Calculated properties

Mn2Pt3 (space group I4/mmm, tetragonal)
functional: DFT (PBE)
net magnetic moment μ: 0.00 μB per atom

MoBr3 (space group P6_3/mcm, hexagonal)
functional: r2SCAN+U+rVV10
net magnetic moment μ: 0.00 μB per atom

Ba3FeO5 (space group I4/mcm, tetragonal)
functional: DFT (PBE)
net magnetic moment μ: 0.00 μB per atom

RbIO4 (space group I4_1/a, tetragonal)
functional: PBE0
net magnetic moment μ: 0.00 μB per atom

zavaritskite (BiOF)
functional: vdW-DF-cx
net magnetic moment μ: 0.00 μB per atom

LiPrAl2 (space group Cmcm, orthorhombic)
functional: r2SCAN meta-GGA
remark: 4f moments left out; the magnetic order is undecided
net magnetic moment μ: 0.04 μB per atom

TiV2O4 (space group Cmmm, orthorhombic)
functional: r2SCAN meta-GGA
net magnetic moment μ: 0.00 μB per atom

Mg2Ru4IrSi3 (space group R-3m, rhombohedral)
functional: r2SCAN meta-GGA
net magnetic moment μ: 0.00 μB per atom